First-principles data

Crystal; Space group; Case; Functional; Remark; Result
the aqueous cleavage of the Si-N bond of SiF3-N(SiH3)2 (a cluster model of silicon nitride) by H3PO4; -; no further explicit waters, etchant at 1 mol/L, associative path; PBE0-D3(BJ)/SMD//B3LYP-D4; this method missed its lab check; "Gibbs energy of the reactant complex relative to the separated reactants (25 °C) 30.0 kJ/mol; Gibbs energy of the first transition state relative to the separated reactants (Si-O forms, 25 °C) 35.6 kJ/mol; Gibbs energy of the first intermediate relative to the separated reactants (adduct, 25 °C) 27.1 kJ/mol; Gibbs energy of the second transition state relative to the separated reactants (H transfer, 25 °C) 37.7 kJ/mol; Gibbs energy of the second intermediate relative to the separated reactants (adduct, 25 °C) 15.8 kJ/mol; Gibbs energy of the third transition state relative to the separated reactants (Si-N breaks, 25 °C) 28.6 kJ/mol"
SiH2Cl2 adsorbed on fluorinated MgO(111) with 13.1 bridging F per nm²; -; adsorbed as the whole molecule, 1.09 per square nanometre; r2SCAN+rVV10; -; "shortest nonbonded distance from adsorbate Cl to surface Mg 3.90 Å; largest change in Si-H bond length on adsorption -0.001 Å; largest change in Si-Cl bond length on adsorption 0.001 Å"
h-BN; P63/mmc; B on N's site next to Be on B's site, at the measured lattice, charge 0, spin 1/2, about Cs symmetry, nucleus: N with 3 B at 1.45 to 1.47 Å, 2.51 Å from the atom with the most spin, mean of 2 alike; r2SCAN on HSE06 geometries; in a test radical the isotropic part was over 25% off the all-electron value; "isotropic ¹⁴N hyperfine coupling a 0.70 MHz; axial ¹⁴N hyperfine coupling b (A∥ = a + 2b) 1.10 MHz"
Ge(100)-p(2×2) (clean, buckled dimers); -; P atom (bonded to 3 H, and to Ge of the surface) of intact adsorbed PH3, adsorbed at a surface density of 0.78 × 10¹⁴ per cm²; r2SCAN ΔSCF on r2SCAN+rVV10 geometries; its lab check passed, but had no case like this; core-level P 2p3/2 binding energy (from the vacuum level of the adsorbate-free surface, calibrated to one measured line) 136.54 eV
hydroxylated monoclinic HfO2(-111), with 2.3 terminal OH and 2.3 bridging OH per nm²; -; reaction O-H* + ZrBr4 → O-ZrBr3* + HBr (first ligand exchange), 1.31 nm² cell; RPBE//r2SCAN+rVV10; not checked against measurements; reaction energy (from the separated reactants to the separated products, at the best site found) -0.11 eV
Al diffusion along the Σ17 (530)[001] symmetric tilt grain boundary in bcc Mo; -; -; RPBE; "the same calculation in r2SCAN missed its lab check; may depend on the cell's width"; "activation energy in the easiest direction minus the bulk's -1.71 eV; activation energy in the easiest direction minus the bulk's, plus the segregation energy -1.85 eV"
polar Pca2₁ phase of HfO2 with 6.25 cat.% Sr and 6.25 cat.% W; -; stress-free, one Hf28Sr2W2O64 SQS, monodomain, 1 = long axis, 3 = polarization direction with fluorite as the nonpolar reference; r2SCAN; not checked against measurements; "piezoelectric constant d33 -2.0 pm/V; piezoelectric constant d31 -7.8 pm/V; piezoelectric constant d32 -1.4 pm/V; piezoelectric constant d15 -4.7 pm/V; piezoelectric constant d24 7.2 pm/V; piezoelectric constant d33,f of a clamped film (along c) -4.36 pm/V"
amorphous InGaZnO4 with 6.9 OH per nm²; -; "band of the Al-O stretch of O bonded to Al, Ga and In (mixed with the In-O stretch of O bonded to Al, Ga and In; one mode per cell) at the reacting site after the step O-AlMe(OiPr)* + H2O → O-Al(OH)(OiPr)* + CH4 (earlier: AlMe2(OiPr) monomer binds at O-H and loses Me as CH4), 1.2 nm² cell"; PBEsol; "such values missed their lab check in r2SCAN+rVV10; one small patch, and a learned potential made the glass; the product may have lower forms"; harmonic wavenumber 726 cm-1
reaction Ru(CH2CHCH2)2(cod)(g) + 4 chd(g) → Ru(s) + 4 cyclo[CH2CH2CH2CH2CHCH](g) + 7/3 C6H6(g); -; chd: 1,3-cyclohexadiene, cod: 1,5-cyclooctadiene; rev-vdW-DF2; this method missed its lab check, putting depositions too far uphill; "electronic reaction energy -5.04 eV; reaction free energy with each gas at 1 bar (200 °C) -5.88 eV; reaction free energy with each gas at 1 bar (300 °C) -6.07 eV; reaction free energy with each gas at 1 bar (400 °C) -6.25 eV"
wurtzite aluminium nitride; -; Sr_Al, overall spin moment 1 μB when the defect charge is 0, 0 μB when it is -1; r2SCAN; such values missed their lab check; "relaxation energy (charge 0, from the geometry of charge -1) 0.47 eV; Huang Rhys factor (charge 0, from the geometry of charge -1) 12; effective phonon energy (charge 0, along the 0/-1 configuration coordinate) 27 meV; relaxation energy (charge -1, from the geometry of charge 0) 0.72 eV; Huang Rhys factor (charge -1, from the geometry of charge 0) 18; effective phonon energy (charge -1, along the 0/-1 configuration coordinate) 31 meV"
one Ag atom on free-standing pristine monolayer 1H-WSe2, at 4% biaxial tension; -; -; rev-vdW-DF2 on r2SCAN+rVV10 geometries; not checked against measurements; barrier to pass through the sheet from where it lands 2.54 eV
zinc blende gallium(III) phosphide; F-43m, no. 216; Hf_i, lowest-energy structure on the migration pathway; r2SCAN; not checked against measurements; isotropic principal value of the elastic dipole (positive if it expands the crystal) (charge +4, Fermi level at the valence band top) 19.6 eV